DFT results

Q: What does r²SCAN+rVV10 give for trigonal lithium hexachlorozirconate (Li2ZrCl6) in P-31m?
A: The lowest optical vibration is 95 cm⁻¹, the highest vibration at Γ, with the longitudinal shift is 372 cm⁻¹, the total width of the hyperbolic ranges is 58 cm⁻¹ and the lowest polar vibration is 113 cm⁻¹.

Task: estimate the vdW-DF3-opt2 result for trigonal Cs5Ag3Cl4 in P-3m1 (non-spin-polarized).
Answer: volume 37.7 Å³ per atom

Task: estimate the HSE06 result for trigonal Na2SrSe2 in P-3m1.
Answer: theoretical least direct gap 3.39 eV

Task: estimate the r²SCAN result for tetragonal Nb5Ge3.
Answer: spin polarisation of the current, negative for the minority spin 0.0 %, lowest plasma frequency of any direction 2.75 eV, highest plasma frequency of any direction 2.79 eV, resistivity times mean free path 22.8 10⁻¹⁶ Ω m², resistivity times mean free path, along the best axis 21.3 10⁻¹⁶ Ω m² and resistivity times mean free path, along the worst axis 26.3 10⁻¹⁶ Ω m²

Q: What does HSE06 give for Rb2PtO in P4/mmm?
A: The formation energy is -0.57 eV per atom.

Q: What does HSE06+D3 give for cubic sodium monoxide (Na2O) in Fm-3m?
A: The formation energy is -1.38 eV per atom.
Experiment gives it a formation enthalpy of -99.4 kcal/mol (anti-fluorite, 298 K).

Task: estimate the r²SCAN+rVV10 result for orthorhombic NiTa2Se5 (wavelength: 633, thickness: 10).
Answer: share of sunlight that a flat surface absorbs 62 %, share of daylight that a film 10 nm thick passes 38 % and width of the hyperbolic range of photon energy 0.25 eV

Task: estimate the r²SCAN+rVV10 result for monoclinic BaMgB2O5 in C2.
Answer: volume 12.8 Å³ per atom